Calculated properties

Pd<sub>2</sub>CrNiO<sub>4</sub> in P2/m was studied in optB88-vdW, where its net magnetic moment μ equals 0.48 μB per atom.